DFT results

At the DFT-PBEsol level, α-cesium chloride (at 3 GPa) shows a static permittivity of 6.4. In the lab, CsCl (Pm-3m) at ambient pressure shows a static permittivity of 7.2 (infrared reflectivity oscillator fit).
According to DFT-PBEsol, rock-salt potassium hydride has a static permittivity of 7.8.